{"compound": "N₄OSi₄", "space_group": "No. 26", "method": "HSE06 hybrid DFT", "theoretical direct band gap [eV]": 4.60}
{"compound": "GaGe8As", "space_group": "Imm2", "system": "temperature: 300", "method": "r2SCAN meta-GGA", "lattice thermal conductivity along [001] at 300 K obtained by solving the BTE with r2SCAN force constants [W m-1 K-1]": 40.45, "relative increase in r²SCAN κ_lat at T = 300 K on removing phonon-isotope scattering [%]": 8.5}
{"compound": "HfS₄Sn₂", "space_group": "No. 12", "method": "HSE06 hybrid DFT", "Nv*K* (electrons, HSE06)": 5.9, "HSE06 electron effective mass along the lightest direction [mₑ]": 0.21, "effective mass m* of electrons along the axis of largest mass from the HSE06 hybrid functional [mₑ]": 36.28, "minimum vertical separation between the two lowest conduction bands near the CBM (HSE06) [eV]": 0.71, "assured Nv*K* for electrons (HSE06)": 4.9, "assured electron density-of-states effective mass (HSE06) [mₑ]": 1.58}
{"compound": "NiPd4O5", "space_group": "P42/m", "system": "temperature: 300", "method": "Boltzmann equation in PET-OMat, on a structure that the potential relaxed and DFT didn't", "remark": "without scattering by spins", "MLIP-BTE κl ∥ b at 300 K [W m-1 K-1]": 40.22, "c-axis lattice thermal conductivity at 300 K from the Boltzmann transport equation with a machine-learned potential [W m-1 K-1]": 47.76}
{"compound": "Lu₂Ni₂O₇", "space_group": "No. 227", "method": "r2SCAN+U", "density [g/cm3]": 8.45, "formation energy with respect to competing phases [meV/atom]": 33}
{"compound": "Cs₂PtSe₁₆", "space_group": "No. 117", "method": "r2SCAN+rVV10", "atomic volume [Å³/atom]": 29.6}
{"compound": "w-BN", "space_group": "P63mc", "method": "evGW0", "theoretical bandgap energy [eV]": 7.52, "measured": "BN (h-BN, P63/mmc): band gap = 5.97 eV (approximate)"}
{"compound": "tantalum trisulfide", "space_group": "No. 62", "method": "vdW-DF3-opt2", "E_f [eV atom⁻¹]": -0.89}
{"compound": "lanthanum metaborate", "space_group": "No. 4", "method": "r2SCAN with the gap of HSE06, with independent particles", "maximum principal long-wavelength index of refraction": 1.81, "single-oscillator energy E0 [eV]": 13.9}
{"compound": "Suzuki-type Br₈MgNa₆", "method": "DD-RSH-CAM with spin-orbit coupling", "theoretical bandgap energy [eV]": 7.34}
{"compound": "Ga₂Li", "space_group": "No. 194", "method": "r2SCAN meta-GGA", "magnetization M [μB/atom]": 0.00}
{"compound": "InLiMg₂Sb₄", "space_group": "No. 7", "method": "HSE06 hybrid DFT", "theoretical direct band gap [eV]": 0.84}